orthorhombic PtSrO3 in Imma, biaxial ε∥ = -1%, (100) plane by DFT-PBEsol → frequency of the lowest Γ-point optical mode (negative values denote imaginary frequencies) -30.09 1/cm
tetragonal SiI4 in I-42m by DFT (LDA) → frequency of the lowest Γ-point optical mode (negative values denote imaginary frequencies) 31.72 1/cm
hexagonal Si3Sb4 in P63/m by DFT-HSE06 → frequency of the lowest Γ-point optical mode (negative values denote imaginary frequencies) -135.8 1/cm
hexagonal BeNaP in P-6m2 by PET-OMAD-S (machine-learned potential) → frequency of the lowest Γ-point optical mode (negative values denote imaginary frequencies) 152.9 1/cm